Simulation summary

W$_{3}$La$_{2}$O$_{12}$ (Pbcn) / HSE / energy of formation: -2.70 eV/atom; vs measured: W3La2O12 (C2/c): formation enthalpy -4540 kJ/mol, or -2.768 eV/atom
MnNiLiO$_{4}$(110) surface (Imma) / r²SCAN / ionization energy: 5.43 eV
AlBa$_{4}$Si$_{3}$(010) surface (Pmm2) / r²SCAN / adsorption energy of whole NH3 in r2SCAN: -0.81 eV
Pt$_{2}$CoCaSi$_{2}$ (Cmmm) / r²SCAN / shear modulus: 93 GPa / Young's modulus: 237 GPa
LiCa2Cu2 (Cmmm) / GGA-PBEsol / density: 3.10 g/cm³ / energy above competing phases: 23 meV/atom / states at Fermi level: 0.59 per eV per atom
SnO (Pmn2$_{1}$), $\mathrm{P_{O}}$ / the study of a defect (r2SCAN+rVV10, against HSE06's band edges) / defect's formation energy in mid-gap, under the growth that favours it: 2.69 eV
NiAs-type BaO (P63/mmc) / HSE / energy of formation: -2.53 eV/atom; vs measured: BaO (NaCl type, Fm-3m): formation enthalpy -553.5 kJ/mol (298 K)
Mo$_{2}$Zn$_{3}$O$_{9}$(001) surface (P2$_{1}$/m) / the study of adsorption in HSE06+D4 (starting from r2SCAN's structures) / adsorption energy of CO by HSE06+D4: -0.61 eV
Cu$_{2}$Tb$_{3}$Ge$_{4}$ (C2/m) / RPBE / adsorption energy of H less that of OH by RPBE: 0.82 eV
Cs2Mg2Te3 (C2/m) / G0W0 with spin-orbit coupling / calculated band gap: 3.30 eV
KTaO3 (Pm-3m), (100) surface / r²SCAN / surface energy: 0.91 J/m2
åkermanite-type CoSr$_{2}$Si$_{2}$O$_{7}$ / r2SCAN+U / energy of formation: -3.02 eV/atom
Zn3Al2Te6 (R3) / r2SCAN+rVV10 / energy of formation: -0.52 eV/atom
UZr3N4 (P2/c) / r²SCAN / energy of formation: -1.83 eV/atom
GdTlNa$_{2}$Cl$_{6}$ (R$\bar{3}$) / r²SCAN / shear modulus: 8 GPa / Young's modulus: 21 GPa
Ru$_{2}$Mn$_{3}$Si$_{3}$(0001) surface (P6$_{3}$/mcm) / r²SCAN / surface energy: 1.55 J/m2